Computed values

RPBE on rescaled r2SCAN geometries predicts that the H-H pair (interstitial H) in Cu [Fm-3m] (108-site supercell, 4.38 Å apart, sharing no host neighbours, each H beside 6 Cu) (remark: not checked against measurements) has an E_b (positive if bound) of 0.006 eV.

r²SCAN predicts that La-substituted ZnO (P63mc, Zn-site dopant fraction 2.78%, dopant concentration 1.2×10²¹ cm⁻³) (neutral dopants on a regular lattice, r2SCAN cell of the dopant-free crystal, SOC off) (remark: not checked against measurements) has a band velocity at the Fermi surface normalized to the undoped band's (corrected for the dopant array's band folding) of 0.99, an unfolded spectral weight at the Fermi wave vector k_F of 94 %, a proportion of the band's wavefunction weight on La sites at E = E_F of 1.4 % and a replaced-atom character of the undoped band at the Fermi surface of 1.2 %.

r2SCAN-D4//PBE0-D3(BJ) predicts that the gas-phase reaction BiPh3 → BiPh2 + Ph (remark: not checked against measurements) has a bond-breaking enthalpy at 298 K of 230.3 kJ/mol.

PBEsol ΔSCF on r2SCAN+rVV10 geometries gives an Al atom (in CH3AlCl; bonded to C and Cl, and to 2 Ge of the surface) of reacted AlMe2Cl (split into CH3AlCl (on Ge) and CH3 (on Ge)) on bare Ge(100) in the p(2×2) buckled-dimer reconstruction (adsorbed at a surface density of 0.78 × 10¹⁴ per cm²) (remark: its lab check passed, but had no case like this; its calibration, in a metal, may not carry over; other products may be lower) an E_B(Al 2p3/2) (adsorbate-free surface E_vac = 0, calibrated to one experimental line) of 77.69 eV.